Relaxed structures from a DFT study of the reaction N-TiF3* + NH3 → N-TiF2(NH2)* + HF (co-reactant's ligand exchange; following N-H* + TiF4 → N-TiF3* + HF; the grafted Ti is bonded to one N of the surface) on TiN(111), with a full layer of NH in the places of the next N

They can include metastable forms and reference structures, such as a clean host or a free molecule. Learned potentials proposed many of the starting structures, and made any amorphous part.

A slab (F3H11N48O12Ti49), relaxed in r2SCAN+rVV10 with the first 48 atoms held:
123
Lattice="10.3475 0 0 -5.1737 8.9612 0 0 0 25" pbc="T T F"
O 1.725 0 6
O 6.898 0 6
O -0.862 1.494 6
O 4.311 1.494 6
O 1.725 2.987 6
O 6.898 2.987 6
O -0.862 4.481 6
O 4.311 4.481 6
O -3.449 5.974 6
O 1.725 5.974 6
O -0.862 7.468 6
O 4.312 7.468 6
Ti 3.449 0 6.95
Ti 8.623 0 6.95
Ti 0.862 1.494 6.95
Ti 6.036 1.494 6.95
Ti -1.725 2.987 6.95
Ti 3.449 2.987 6.95
Ti 0.862 4.481 6.95
Ti 6.036 4.481 6.95
Ti -1.725 5.974 6.95
Ti 3.449 5.974 6.95
Ti -4.311 7.468 6.95
Ti 0.862 7.468 6.95
N 0 0 8.169
N 5.174 0 8.169
N 2.587 1.494 8.169
N 7.761 1.494 8.169
N 0 2.987 8.169
N 5.174 2.987 8.169
N -2.587 4.481 8.169
N 2.587 4.481 8.169
N 0 5.974 8.169
N 5.174 5.974 8.169
N -2.587 7.468 8.169
N 2.587 7.468 8.169
Ti 1.725 0 9.389
Ti 6.898 0 9.389
Ti -0.862 1.494 9.389
Ti 4.311 1.494 9.389
Ti 1.725 2.987 9.389
Ti 6.898 2.987 9.389
Ti -0.862 4.481 9.389
Ti 4.311 4.481 9.389
Ti -3.449 5.974 9.389
Ti 1.725 5.974 9.389
Ti -0.862 7.468 9.389
Ti 4.312 7.468 9.389
N 3.452 0.001 10.612
N 8.619 0.003 10.615
N 0.858 1.489 10.609
N 6.036 1.494 10.614
N 3.447 2.984 10.609
N 8.621 2.986 10.613
N 0.861 4.48 10.609
N 6.041 4.481 10.609
N -1.718 5.976 10.609
N 3.449 5.975 10.608
N -4.31 7.469 10.609
N 0.862 7.473 10.615
Ti 5.177 0.005 11.845
Ti 2.574 1.485 11.832
Ti 7.755 1.494 11.844
Ti 0 2.983 11.827
Ti 5.17 2.994 11.829
Ti -2.573 4.488 11.832
Ti 2.587 4.488 11.821
Ti 0.006 5.976 11.838
Ti 5.168 5.978 11.821
Ti -2.583 7.466 11.827
Ti 2.59 7.463 11.832
Ti 5.169 8.957 11.838
N 4.313 1.491 13.049
N 1.728 2.981 13.038
N 6.899 2.985 13.049
N 4.305 4.491 13.038
N -3.446 5.968 13.038
N 1.727 5.981 13.049
N 4.305 7.469 13.049
N 6.89 0.014 13.07
N 9.485 1.49 13.059
N -0.851 4.478 13.055
N -0.859 7.466 13.059
N -3.453 8.95 13.054
Ti 0.868 4.468 14.247
Ti -4.302 7.458 14.247
Ti 0.858 1.477 14.301
Ti -1.716 2.994 14.299
Ti 3.448 2.962 14.257
Ti 6.059 4.47 14.257
Ti -1.707 5.971 14.301
Ti 3.445 5.983 14.255
Ti 0.872 7.474 14.311
Ti -1.734 8.957 14.299
Ti 3.44 8.958 14.311
Ti 6.004 1.55 14.357
N 2.574 1.481 15.341
N 5.14 3.046 15.339
N -2.569 4.485 15.341
N 5.166 0.008 15.363
N 7.758 1.505 15.363
N 0.017 2.985 15.353
N 2.66 4.454 15.417
N 5.161 5.898 15.416
N 0.024 5.963 15.356
N -2.593 7.453 15.353
N 2.592 7.459 15.364
N 5.172 8.935 15.357
H 2.665 1.615 16.346
H 7.615 4.475 16.346
H 2.157 4.574 16.296
H 5.308 6.393 16.296
H 5.158 0.039 16.378
H 7.737 1.527 16.378
H 0.008 2.996 16.368
H -0.007 5.955 16.371
H 2.674 7.32 16.37
H -2.6 7.466 16.368
H -5.153 8.957 16.372
Ti 4.462 4.218 16.805
F 3.596 2.919 17.711
F 6.021 4.32 17.711
F 3.645 5.634 17.683

A slab (F3H11N48O12Ti49), relaxed in r2SCAN+rVV10 with the first 48 atoms held:
123
Lattice="10.3475 0 0 -5.1737 8.9612 0 0 0 25" pbc="T T F"
O 1.725 0 6
O 6.898 0 6
O -0.862 1.494 6
O 4.311 1.494 6
O 1.725 2.987 6
O 6.898 2.987 6
O -0.862 4.481 6
O 4.311 4.481 6
O -3.449 5.974 6
O 1.725 5.974 6
O -0.862 7.468 6
O 4.312 7.468 6
Ti 3.449 0 6.95
Ti 8.623 0 6.95
Ti 0.862 1.494 6.95
Ti 6.036 1.494 6.95
Ti -1.725 2.987 6.95
Ti 3.449 2.987 6.95
Ti 0.862 4.481 6.95
Ti 6.036 4.481 6.95
Ti -1.725 5.974 6.95
Ti 3.449 5.974 6.95
Ti -4.311 7.468 6.95
Ti 0.862 7.468 6.95
N 0 0 8.169
N 5.174 0 8.169
N 2.587 1.494 8.169
N 7.761 1.494 8.169
N 0 2.987 8.169
N 5.174 2.987 8.169
N -2.587 4.481 8.169
N 2.587 4.481 8.169
N 0 5.974 8.169
N 5.174 5.974 8.169
N -2.587 7.468 8.169
N 2.587 7.468 8.169
Ti 1.725 0 9.389
Ti 6.898 0 9.389
Ti -0.862 1.494 9.389
Ti 4.311 1.494 9.389
Ti 1.725 2.987 9.389
Ti 6.898 2.987 9.389
Ti -0.862 4.481 9.389
Ti 4.311 4.481 9.389
Ti -3.449 5.974 9.389
Ti 1.725 5.974 9.389
Ti -0.862 7.468 9.389
Ti 4.312 7.468 9.389
N 3.45 0 10.61
N 8.622 -0.001 10.611
N 0.862 1.493 10.61
N 6.035 1.496 10.61
N 3.448 2.988 10.61
N 8.622 2.986 10.61
N 0.861 4.479 10.611
N 6.035 4.483 10.609
N -1.723 5.974 10.61
N 3.449 5.975 10.612
N -4.309 7.468 10.61
N 0.864 7.468 10.611
Ti 5.177 0.001 11.835
Ti 2.588 1.494 11.827
Ti 7.759 1.492 11.834
Ti -0.002 2.982 11.833
Ti 5.173 2.993 11.831
Ti -2.586 4.482 11.827
Ti 2.585 4.484 11.837
Ti 0.003 5.975 11.834
Ti 5.173 5.976 11.835
Ti -2.582 7.469 11.832
Ti 2.588 7.469 11.835
Ti 5.172 8.959 11.834
N 1.726 0.001 13.049
N 4.31 1.494 13.048
N 1.724 2.985 13.049
N 6.899 2.989 13.048
N -0.864 4.48 13.049
N -3.448 5.973 13.048
N 9.482 1.488 13.055
N 4.309 4.486 13.055
N 1.725 5.976 13.052
N -0.857 7.468 13.055
N 4.309 7.468 13.051
N 1.726 8.96 13.052
Ti 8.631 0.015 14.285
Ti 0.864 1.494 14.292
Ti 6.036 1.493 14.277
Ti -1.725 2.989 14.29
Ti 3.45 2.988 14.29
Ti 0.863 4.482 14.279
Ti 6.035 4.482 14.29
Ti -1.725 5.975 14.29
Ti 3.456 5.965 14.286
Ti -4.312 7.469 14.277
Ti 0.85 7.467 14.285
Ti -1.723 8.96 14.292
N 2.586 4.477 15.35
N 0.005 0.002 15.35
N 5.171 0.004 15.351
N 2.587 1.494 15.356
N 7.76 1.499 15.351
N 0.002 2.992 15.35
N 5.176 2.983 15.35
N -2.588 4.481 15.356
N -0.003 5.971 15.35
N 5.178 5.973 15.35
N -2.592 7.468 15.351
N 2.587 7.468 15.415
H 5.204 0.065 16.364
H 2.59 1.493 16.371
H 7.691 1.503 16.364
H 0.002 2.995 16.365
H 5.18 2.977 16.365
H 2.519 4.472 16.363
H 7.759 4.48 16.371
H 0.025 5.911 16.364
H 5.219 6.031 16.363
H -2.598 7.467 16.366
H -5.131 8.905 16.363
Ti 2.589 7.469 17.225
F 1.749 6.007 17.848
F 4.275 7.473 17.847
F 1.742 8.928 17.847

A slab (F3H11N48O12Ti49), relaxed in r2SCAN+rVV10 with the first 48 atoms held:
123
Lattice="10.3475 0 0 -5.1737 8.9612 0 0 0 25" pbc="T T F"
O 1.725 0 6
O 6.898 0 6
O -0.862 1.494 6
O 4.311 1.494 6
O 1.725 2.987 6
O 6.898 2.987 6
O -0.862 4.481 6
O 4.311 4.481 6
O -3.449 5.974 6
O 1.725 5.974 6
O -0.862 7.468 6
O 4.312 7.468 6
Ti 3.449 0 6.95
Ti 8.623 0 6.95
Ti 0.862 1.494 6.95
Ti 6.036 1.494 6.95
Ti -1.725 2.987 6.95
Ti 3.449 2.987 6.95
Ti 0.862 4.481 6.95
Ti 6.036 4.481 6.95
Ti -1.725 5.974 6.95
Ti 3.449 5.974 6.95
Ti -4.311 7.468 6.95
Ti 0.862 7.468 6.95
N 0 0 8.169
N 5.174 0 8.169
N 2.587 1.494 8.169
N 7.761 1.494 8.169
N 0 2.987 8.169
N 5.174 2.987 8.169
N -2.587 4.481 8.169
N 2.587 4.481 8.169
N 0 5.974 8.169
N 5.174 5.974 8.169
N -2.587 7.468 8.169
N 2.587 7.468 8.169
Ti 1.725 0 9.389
Ti 6.898 0 9.389
Ti -0.862 1.494 9.389
Ti 4.311 1.494 9.389
Ti 1.725 2.987 9.389
Ti 6.898 2.987 9.389
Ti -0.862 4.481 9.389
Ti 4.311 4.481 9.389
Ti -3.449 5.974 9.389
Ti 1.725 5.974 9.389
Ti -0.862 7.468 9.389
Ti 4.312 7.468 9.389
N 8.622 0.002 10.611
N 0.864 1.494 10.611
N 6.036 1.494 10.611
N -1.722 2.987 10.61
N 3.45 2.987 10.611
N 0.864 4.481 10.611
N 6.036 4.48 10.611
N -1.725 5.973 10.611
N 3.448 5.976 10.61
N 0.862 7.469 10.611
N 6.035 7.467 10.611
N -1.725 8.96 10.61
Ti 0 0 11.827
Ti 5.17 0.003 11.835
Ti 2.591 1.491 11.835
Ti 7.761 1.498 11.835
Ti 0.002 2.987 11.832
Ti 5.175 2.987 11.833
Ti -2.586 4.478 11.835
Ti 2.59 4.484 11.837
Ti 0 5.975 11.828
Ti 5.171 5.972 11.836
Ti -2.588 7.467 11.832
Ti 2.586 7.47 11.832
N 6.896 0.004 13.048
N 1.729 2.987 13.048
N 6.896 5.97 13.047
N -0.862 1.495 13.051
N 4.31 1.492 13.052
N 6.901 2.987 13.051
N -0.862 4.479 13.052
N 4.311 4.482 13.052
N 1.726 5.975 13.052
N -0.864 7.468 13.052
N 4.31 7.467 13.052
N -3.448 8.96 13.052
Ti 3.452 0.002 14.302
Ti 8.625 0.003 14.284
Ti 0.865 1.494 14.285
Ti 6.041 1.485 14.272
Ti 3.441 2.988 14.272
Ti 8.619 2.989 14.303
Ti 0.863 4.482 14.286
Ti 6.04 4.489 14.272
Ti -1.725 5.974 14.284
Ti 3.451 5.973 14.304
Ti -4.312 7.469 14.284
Ti 0.862 7.467 14.284
N 0 0.001 15.35
N 2.583 1.492 15.352
N 7.765 1.491 15.353
N 0.006 2.988 15.354
N 5.174 2.987 15.401
N -2.583 4.483 15.353
N 2.583 4.483 15.353
N 0 5.974 15.35
N 5.174 5.979 15.352
N -2.589 7.463 15.354
N 2.584 7.473 15.354
N 0.001 8.957 15.353
H 0 0 16.365
H 7.724 1.428 16.366
H 2.548 1.557 16.366
H 0.005 2.986 16.369
H 2.547 4.416 16.366
H -2.623 4.548 16.366
H -0.003 5.976 16.365
H 5.251 5.977 16.365
H -2.591 7.461 16.369
H 2.583 7.477 16.369
H 0.076 8.959 16.366
Ti 5.174 2.987 17.213
F 6.019 1.537 17.859
F 3.496 2.982 17.86
F 6.009 4.444 17.859

A slab (F3H11N48O12Ti49), relaxed in r2SCAN+rVV10 with the first 48 atoms held:
123
Lattice="10.3475 0 0 -5.1737 8.9612 0 0 0 25" pbc="T T F"
O 1.725 0 6
O 6.898 0 6
O -0.862 1.494 6
O 4.312 1.494 6
O 1.725 2.987 6
O 6.898 2.987 6
O -0.862 4.481 6
O 4.312 4.481 6
O -3.449 5.974 6
O 1.725 5.974 6
O -0.862 7.468 6
O 4.312 7.468 6
Ti 3.449 0 6.95
Ti 8.623 0 6.95
Ti 0.862 1.494 6.95
Ti 6.036 1.494 6.95
Ti -1.725 2.987 6.95
Ti 3.449 2.987 6.95
Ti 0.862 4.481 6.95
Ti 6.036 4.481 6.95
Ti -1.725 5.974 6.95
Ti 3.449 5.974 6.95
Ti -4.312 7.468 6.95
Ti 0.862 7.468 6.95
N 0 0 8.17
N 5.174 0 8.17
N 2.587 1.494 8.17
N 7.761 1.494 8.17
N 0 2.987 8.17
N 5.174 2.987 8.17
N -2.587 4.481 8.17
N 2.587 4.481 8.17
N 0 5.974 8.17
N 5.174 5.974 8.17
N -2.587 7.468 8.17
N 2.587 7.468 8.17
Ti 1.725 0 9.389
Ti 6.898 0 9.389
Ti -0.862 1.494 9.389
Ti 4.312 1.494 9.389
Ti 1.725 2.987 9.389
Ti 6.898 2.987 9.389
Ti -0.862 4.481 9.389
Ti 4.312 4.481 9.389
Ti -3.449 5.974 9.389
Ti 1.725 5.974 9.389
Ti -0.862 7.468 9.389
Ti 4.312 7.468 9.389
N 3.451 0.001 10.611
N 8.623 0 10.611
N 0.862 1.493 10.611
N 6.035 1.496 10.612
N -1.725 2.987 10.611
N 3.449 2.988 10.611
N 0.862 4.479 10.612
N 6.036 4.482 10.61
N -1.723 5.974 10.611
N 3.449 5.976 10.612
N -4.309 7.468 10.611
N 0.863 7.468 10.611
Ti 5.178 0 11.835
Ti 2.587 1.495 11.829
Ti 7.76 1.491 11.835
Ti -0.002 2.983 11.834
Ti 5.173 2.993 11.833
Ti -2.587 4.482 11.828
Ti 2.586 4.484 11.836
Ti 0.004 5.975 11.836
Ti 5.173 5.977 11.835
Ti -2.582 7.468 11.833
Ti 2.587 7.47 11.833
Ti 5.173 8.959 11.835
N 1.726 0.001 13.049
N 4.31 1.494 13.048
N 1.725 2.985 13.05
N 6.899 2.988 13.049
N -0.864 4.48 13.049
N -3.448 5.973 13.05
N 9.483 1.489 13.055
N 4.309 4.486 13.056
N 1.726 5.976 13.051
N -0.857 7.468 13.055
N 4.31 7.467 13.051
N 1.726 8.96 13.052
Ti 3.452 -0.001 14.292
Ti 8.631 0.013 14.285
Ti 0.863 1.494 14.291
Ti 6.036 1.493 14.277
Ti -1.725 2.987 14.291
Ti 3.449 2.989 14.291
Ti 0.863 4.482 14.278
Ti 6.035 4.483 14.292
Ti -1.724 5.974 14.291
Ti 3.456 5.964 14.286
Ti -4.311 7.47 14.277
Ti 0.85 7.467 14.285
N 0.005 0.002 15.351
N 5.171 0.003 15.351
N 2.588 1.494 15.356
N 7.76 1.499 15.351
N 0.003 2.992 15.351
N 5.176 2.983 15.351
N -2.587 4.481 15.357
N 2.586 4.476 15.35
N -0.003 5.971 15.351
N 5.178 5.973 15.351
N -2.591 7.468 15.352
N 2.588 7.468 15.416
H 5.206 0.063 16.364
H 2.589 1.494 16.371
H 7.692 1.5 16.364
H 0.003 2.995 16.366
H 5.179 2.977 16.366
H 2.516 4.474 16.363
H 7.761 4.479 16.372
H 0.029 5.909 16.364
H 5.218 6.033 16.364
H -2.594 7.468 16.367
H -5.132 8.902 16.364
Ti 2.588 7.467 17.225
F 1.749 6.004 17.848
F 4.275 7.474 17.848
F 1.74 8.925 17.847

A slab (F3H14N49O12Ti49), relaxed in r2SCAN+rVV10 with the first 48 atoms held:
127
Lattice="10.3475 0 0 -5.1737 8.9612 0 0 0 27.5" pbc="T T F"
O 1.725 0 6
O 6.898 0 6
O -0.862 1.494 6
O 4.312 1.494 6
O 1.725 2.987 6
O 6.898 2.987 6
O -0.862 4.481 6
O 4.312 4.481 6
O -3.449 5.974 6
O 1.725 5.974 6
O -0.862 7.468 6
O 4.312 7.468 6
Ti 3.449 0 6.95
Ti 8.623 0 6.95
Ti 0.862 1.494 6.95
Ti 6.036 1.494 6.95
Ti -1.725 2.987 6.95
Ti 3.449 2.987 6.95
Ti 0.862 4.481 6.95
Ti 6.036 4.481 6.95
Ti -1.725 5.974 6.95
Ti 3.449 5.974 6.95
Ti -4.312 7.468 6.95
Ti 0.862 7.468 6.95
N 0 0 8.17
N 5.174 0 8.17
N 2.587 1.494 8.17
N 7.761 1.494 8.17
N 0 2.987 8.17
N 5.174 2.987 8.17
N -2.587 4.481 8.17
N 2.587 4.481 8.17
N 0 5.974 8.17
N 5.174 5.974 8.17
N -2.587 7.468 8.17
N 2.587 7.468 8.17
Ti 1.725 0 9.389
Ti 6.898 0 9.389
Ti -0.862 1.494 9.389
Ti 4.312 1.494 9.389
Ti 1.725 2.987 9.389
Ti 6.898 2.987 9.389
Ti -0.862 4.481 9.389
Ti 4.312 4.481 9.389
Ti -3.449 5.974 9.389
Ti 1.725 5.974 9.389
Ti -0.862 7.468 9.389
Ti 4.312 7.468 9.389
N 0.863 1.492 10.61
N 6.034 1.494 10.611
N 3.448 2.988 10.609
N 8.622 2.987 10.609
N 0.86 4.481 10.611
N 6.036 4.484 10.609
N -1.723 5.976 10.612
N 3.449 5.977 10.611
N -4.307 7.468 10.611
N 0.863 7.468 10.613
N -1.723 8.96 10.612
N 3.449 8.959 10.61
Ti 2.586 1.498 11.828
Ti 7.761 1.49 11.828
Ti -0.003 2.983 11.825
Ti 5.172 2.992 11.823
Ti 2.587 4.485 11.831
Ti 7.76 4.478 11.827
Ti 0.001 5.982 11.843
Ti 5.173 5.978 11.832
Ti -2.579 7.469 11.845
Ti 2.588 7.469 11.837
Ti 0.001 8.956 11.843
Ti 5.172 8.958 11.831
N 4.308 1.496 13.045
N 1.725 2.983 13.044
N 6.899 2.992 13.044
N -0.865 4.479 13.045
N 1.727 0.002 13.051
N 9.481 1.487 13.051
N 4.308 4.488 13.051
N -3.447 5.973 13.051
N 1.726 5.981 13.053
N -0.853 7.469 13.074
N 4.307 7.468 13.051
N 1.726 8.955 13.053
Ti 8.621 0.01 14.287
Ti 0.864 1.481 14.291
Ti 6.046 1.511 14.256
Ti -1.722 2.989 14.291
Ti 3.454 2.988 14.29
Ti 0.873 4.465 14.256
Ti 6.035 4.496 14.29
Ti -1.721 5.977 14.299
Ti 3.446 5.97 14.288
Ti 0.857 7.468 14.318
Ti 6.026 7.47 14.273
Ti -1.72 8.958 14.302
N 0.003 0.002 15.349
N 7.759 1.511 15.332
N 0.004 2.989 15.346
N 5.177 2.986 15.346
N 2.585 4.466 15.331
N 5.176 5.974 15.349
N 5.177 0.02 15.36
N 2.59 1.493 15.357
N -2.585 4.482 15.358
N 0.003 5.954 15.358
N -2.594 7.468 15.358
N 2.583 7.468 15.453
H 5.274 0.292 16.332
H 7.734 1.434 16.347
H 2.563 4.54 16.345
H 0.092 5.683 16.331
H 2.565 1.528 16.371
H 0.009 2.959 16.361
H 5.187 3.012 16.361
H 7.736 4.45 16.372
H 5.143 6.059 16.362
H -2.71 7.469 16.367
H 5.139 8.877 16.361
H -0.294 7.472 17.24
Ti 2.525 7.469 17.283
F 4.265 7.48 17.807
F 7.435 0.242 17.864
F 2.285 5.733 17.866
N 0.353 7.458 18.027
H 0.174 6.625 18.577
H 0.179 8.274 18.603

A slab (F3H14N49O12Ti49), relaxed in r2SCAN+rVV10 with the first 48 atoms held:
127
Lattice="10.3475 0 0 -5.1737 8.9612 0 0 0 27.5" pbc="T T F"
O 1.725 0 6
O 6.898 0 6
O -0.862 1.494 6
O 4.312 1.494 6
O 1.725 2.987 6
O 6.898 2.987 6
O -0.862 4.481 6
O 4.312 4.481 6
O -3.449 5.974 6
O 1.725 5.974 6
O -0.862 7.468 6
O 4.312 7.468 6
Ti 3.449 0 6.95
Ti 8.623 0 6.95
Ti 0.862 1.494 6.95
Ti 6.036 1.494 6.95
Ti -1.725 2.987 6.95
Ti 3.449 2.987 6.95
Ti 0.862 4.481 6.95
Ti 6.036 4.481 6.95
Ti -1.725 5.974 6.95
Ti 3.449 5.974 6.95
Ti -4.312 7.468 6.95
Ti 0.862 7.468 6.95
N 0 0 8.17
N 5.174 0 8.17
N 2.587 1.494 8.17
N 7.761 1.494 8.17
N 0 2.987 8.17
N 5.174 2.987 8.17
N -2.587 4.481 8.17
N 2.587 4.481 8.17
N 0 5.974 8.17
N 5.174 5.974 8.17
N -2.587 7.468 8.17
N 2.587 7.468 8.17
Ti 1.725 0 9.389
Ti 6.898 0 9.389
Ti -0.862 1.494 9.389
Ti 4.312 1.494 9.389
Ti 1.725 2.987 9.389
Ti 6.898 2.987 9.389
Ti -0.862 4.481 9.389
Ti 4.312 4.481 9.389
Ti -3.449 5.974 9.389
Ti 1.725 5.974 9.389
Ti -0.862 7.468 9.389
Ti 4.312 7.468 9.389
N 3.452 0.001 10.61
N 0.863 1.492 10.609
N 6.034 1.498 10.611
N 3.45 2.99 10.613
N 8.621 2.986 10.61
N 0.864 4.479 10.611
N 6.034 4.482 10.613
N -1.723 5.974 10.609
N 3.449 5.975 10.613
N -4.31 7.466 10.611
N 0.865 7.469 10.611
N 3.447 8.96 10.611
Ti 5.178 0.001 11.832
Ti 10.344 -0.001 11.83
Ti 2.585 1.491 11.829
Ti 7.759 1.491 11.832
Ti -0.001 2.983 11.825
Ti 5.171 2.993 11.846
Ti -2.582 4.482 11.829
Ti 2.592 4.485 11.844
Ti 0.004 5.977 11.83
Ti 5.168 5.973 11.843
Ti -2.582 7.468 11.825
Ti 2.587 7.469 11.834
N 1.728 0.004 13.044
N 1.724 2.984 13.046
N -0.866 4.479 13.044
N -3.446 5.972 13.046
N 4.31 1.494 13.051
N 9.482 1.488 13.051
N 6.899 2.989 13.051
N 4.307 4.489 13.073
N 1.729 5.979 13.052
N -0.855 7.468 13.051
N 4.305 7.466 13.052
N 1.727 8.957 13.051
Ti 3.463 0.008 14.291
Ti 8.631 0.001 14.287
Ti 0.861 1.497 14.292
Ti 6.042 1.487 14.275
Ti 3.449 2.994 14.301
Ti 8.611 2.98 14.29
Ti 0.842 4.481 14.254
Ti 6.033 4.484 14.301
Ti -1.725 5.978 14.292
Ti 3.452 5.969 14.317
Ti -4.301 7.485 14.255
Ti 0.86 7.463 14.286
N 0.015 0.006 15.332
N 5.172 0.002 15.349
N 7.76 1.496 15.35
N 0 2.991 15.346
N -0.012 5.965 15.332
N -2.589 7.47 15.347
N 2.587 1.496 15.358
N 5.177 2.982 15.359
N -2.589 4.483 15.358
N 2.568 4.473 15.36
N 5.189 5.988 15.359
N 2.589 7.466 15.453
H 2.271 4.426 16.328
H 0.067 5.983 16.346
H 5.375 6.201 16.332
H 5.134 8.908 16.346
H 5.268 0.011 16.362
H 7.707 1.418 16.362
H 2.575 1.463 16.372
H 5.24 2.884 16.367
H -0.029 2.983 16.361
H -2.54 4.474 16.371
H -2.572 7.495 16.361
H 4.003 4.956 17.237
Ti 2.618 7.412 17.284
F 1.739 8.915 17.806
F 1.247 6.318 17.865
F 4.241 8.073 17.868
N 3.713 5.535 18.024
H 3.097 4.989 18.616
H 4.536 5.792 18.556

A slab (F3H14N49O12Ti49), relaxed in r2SCAN+rVV10 with the first 48 atoms held:
127
Lattice="10.3475 0 0 -5.1737 8.9612 0 0 0 27.5" pbc="T T F"
O 1.725 0 6
O 6.898 0 6
O -0.862 1.494 6
O 4.312 1.494 6
O 1.725 2.987 6
O 6.898 2.987 6
O -0.862 4.481 6
O 4.312 4.481 6
O -3.449 5.974 6
O 1.725 5.974 6
O -0.862 7.468 6
O 4.312 7.468 6
Ti 3.449 0 6.95
Ti 8.623 0 6.95
Ti 0.862 1.494 6.95
Ti 6.036 1.494 6.95
Ti -1.725 2.987 6.95
Ti 3.449 2.987 6.95
Ti 0.862 4.481 6.95
Ti 6.036 4.481 6.95
Ti -1.725 5.974 6.95
Ti 3.449 5.974 6.95
Ti -4.312 7.468 6.95
Ti 0.862 7.468 6.95
N 0 0 8.17
N 5.174 0 8.17
N 2.587 1.494 8.17
N 7.761 1.494 8.17
N 0 2.987 8.17
N 5.174 2.987 8.17
N -2.587 4.481 8.17
N 2.587 4.481 8.17
N 0 5.974 8.17
N 5.174 5.974 8.17
N -2.587 7.468 8.17
N 2.587 7.468 8.17
Ti 1.725 0 9.389
Ti 6.898 0 9.389
Ti -0.862 1.494 9.389
Ti 4.312 1.494 9.389
Ti 1.725 2.987 9.389
Ti 6.898 2.987 9.389
Ti -0.862 4.481 9.389
Ti 4.312 4.481 9.389
Ti -3.449 5.974 9.389
Ti 1.725 5.974 9.389
Ti -0.862 7.468 9.389
Ti 4.312 7.468 9.389
N 3.451 0.001 10.609
N 8.623 -0.001 10.612
N 0.862 1.492 10.61
N 6.035 1.497 10.61
N 3.449 2.989 10.61
N 8.622 2.986 10.61
N 0.862 4.478 10.61
N 6.035 4.483 10.61
N -1.723 5.974 10.608
N 3.449 5.976 10.613
N -4.31 7.468 10.61
N 0.864 7.468 10.609
Ti 5.18 0.003 11.829
Ti 2.588 1.495 11.826
Ti 7.759 1.492 11.836
Ti -0.003 2.98 11.833
Ti 5.172 2.994 11.831
Ti -2.585 4.481 11.825
Ti 2.586 4.484 11.84
Ti 0.006 5.973 11.829
Ti 5.173 5.978 11.839
Ti -2.584 7.469 11.829
Ti 2.584 7.469 11.834
Ti 5.173 8.957 11.838
N 1.724 -0.001 13.05
N 4.31 1.495 13.045
N 1.724 2.985 13.049
N 6.899 2.989 13.048
N -0.864 4.48 13.046
N -3.45 5.975 13.049
N -0.856 7.468 13.042
N 6.9 -0.001 13.052
N 9.482 1.488 13.056
N 4.309 4.486 13.057
N 1.726 5.976 13.052
N 4.313 7.468 13.056
Ti 8.633 0.015 14.286
Ti 0.865 1.498 14.291
Ti 6.033 1.488 14.277
Ti 3.448 2.99 14.292
Ti 8.62 2.987 14.292
Ti 0.86 4.486 14.279
Ti 6.034 4.479 14.29
Ti -1.729 5.975 14.278
Ti 3.458 5.965 14.288
Ti -4.299 7.47 14.303
Ti 0.846 7.467 14.277
Ti -1.726 8.959 14.278
N 5.166 0 15.342
N -0.008 5.975 15.341
N -2.584 7.468 15.347
N 0.005 0.004 15.356
N 2.588 1.494 15.353
N 7.759 1.497 15.353
N 0.001 2.994 15.351
N 5.175 2.982 15.351
N -2.586 4.48 15.353
N 2.584 4.479 15.353
N 5.178 5.972 15.355
N 2.582 7.469 15.419
H 5.147 0.025 16.356
H 2.596 1.458 16.367
H 7.683 1.51 16.366
H 0.002 2.996 16.366
H 5.182 2.973 16.366
H -2.583 4.511 16.367
H 2.513 4.461 16.366
H -0.028 5.949 16.355
H 5.221 6.029 16.368
H -2.395 7.469 16.353
H -5.127 8.908 16.369
Ti 2.539 7.473 17.22
F 1.654 6.036 17.867
F 4.213 7.467 17.879
F 1.668 8.92 17.864
N -1.27 7.469 18.346
H -0.651 6.686 18.536
H -0.727 8.296 18.573
H -2.016 7.418 19.032
